DFT results

HSE06 predicts that BaSrC2O6 in P2_1/m, #11 has a density of 3.885 g/cm³, an avg. NN distance rNN of 1.544 angstrom, an a-axis lattice constant of 6.743 angstrom, a b of 5.315 angstrom, a lattice parameter c of 8.471 angstrom and a lattice angle β of the conventional cell of 103.7 degrees.
PBEsol predicts that CaAs2S3O in Cm, #8 has a density of 3.229 g/cm³, an avg. NN distance rNN of 2.161 angstrom, an a-axis lattice constant of 11.55 angstrom, a b of 3.639 angstrom, a lattice parameter c of 8.589 angstrom and a lattice angle β of the conventional cell of 120.6 degrees.
r2SCAN gives CsRbH4P2 in Pm, #6 a density of 2.367 g/cm³, an avg. NN distance rNN of 1.851 angstrom, an a-axis lattice constant of 5.815 angstrom, a b of 4.628 angstrom, a lattice parameter c of 7.463 angstrom and a lattice angle β of the conventional cell of 96.63 degrees.
r²SCAN+rVV10 predicts that Si2Te3 in P-31m has a density of 5.164 g/cm³, an avg. NN distance rNN of 2.534 angstrom, an a-axis lattice constant of 6.790 angstrom, a lattice parameter c of 7.070 angstrom and a mean separation ⟨d⟩ between silicon and its 4 closest neighbors of 2.650 angstrom. When Si2Te3 (hexagonal, P-31c) is measured, the density is 4.5 g/cm³.